According to ωB97X-D3(BJ), an intermediate of the gas-phase protolysis Pt(acac)2 + (CH3)3CNH2 → Pt((CH3)3CNH)(acac) + Hacac (singlet, whose only reacting bonds are the old H-N and the new Pt-N, off the path; Hacac: acetylacetone (enol), acac: acetylacetonate) has an entropy relative to the separated reactants at 298 K and 1 bar of -165.8 J/(mol K) and a sum of Hirshfeld charges on the atoms of the first reactant of -0.20 e.